compound	symmetry	theory	volume per atom [Å3/atom]
Ti2CoCuSn2	P3m1	PET-OMat-S (machine-learned potential)	17.1
barium monoferrite (BaFe2S4)	I4/m	MACE-MPA-0 (machine-learned potential)	20.7
Ni5Hg2GaC2	P4/mbm	GGA-PBE	12.3
KBiTi2O6	Fm-3m	r²SCAN	11.8